Simulation summary

According to DFT (PBEsol), a two-dimensional structure of GaS has a conduction band minimum below the vacuum level of 3.8 eV.

At the DFT (PBEsol) level, Ni2Cu3 (No. 12) shows a shortest bond length from Ni to its first coordination sphere of 2.439 Å and a distance from nickel to the furthest atom in its first coordination sphere of 2.516 Å.